Simulation summary

Compound  Method  Remark  d(Si–I) at the transition state for the bond being cleaved [angstrom]  net Bader charge of the adsorbate at the transition state [e]  ZPE correction to Ea,fwd [eV]
loss of one I atom from adsorbed SiCl2I to the surface, forming SiCl2* and I*, on Si-terminated WSi2(112) in the tetragonal phase  rev-vdW-DF2  the saddle has no imaginary mode on a rigid slab; the surface itself rearranges  2.96  -0.49  -0.02